Sr6N3ICl2 (space group P-3m1, no. 164) by r²SCAN -> mass per unit volume 4.35 g/cc, energy relative to competing phases 4 meV/atom, E_coh per atom 3.97 eV per atom